1. Ti₄ON₄ (001) surface in I4/m, #87: PBEsol specific surface energy 1.33 J/m^2
2. MgSn₄Te₅ (001) surface in I4/m, #87: r2SCAN+rVV10 specific surface energy 0.30 J/m^2
3. TiSnO4 in Pnc2, (001) surface: r²SCAN (remark: may be polar) specific surface energy 1.53 J/m^2
4. ZrTeO₄ (110) surface in C2/c, #15: r²SCAN specific surface energy 0.15 J/m^2